| Crystal | Case | Method | Bond order (Wiberg) of the Si–N linkage to the departing fragment | q_IAO(central Si) [e] | net atomic charge of the leaving N from IAO population analysis [e] |
|---|---|---|---|---|---|
| the intermediate in the aqueous cleavage of the Si-N bond of Si(OSiH3)3-NHSiH3 (a cluster model of silicon oxynitride) by H3PO4 with H3O⁺ | 3 further explicit waters, etchant at 1 mol/L, its parts already together, associative path; at this point: adduct | ωB97M-V/SMD//B3LYP-D4 | 0.41 | 1.85 | -0.93 |
| intermediate in the aqueous cleavage of the Si-N bond of Si(OPO(OH)2)(OH)2-NHSiH3 (a cluster model of nitride in phosphoric acid) by HO2⁻ (keeping its O-O bond) | 3 further explicit waters, etchant at 1 mol/L, associative path; at this point: adduct | ωB97M-V/SMD//B3LYP-D4 | 0.44 | 1.85 | -0.94 |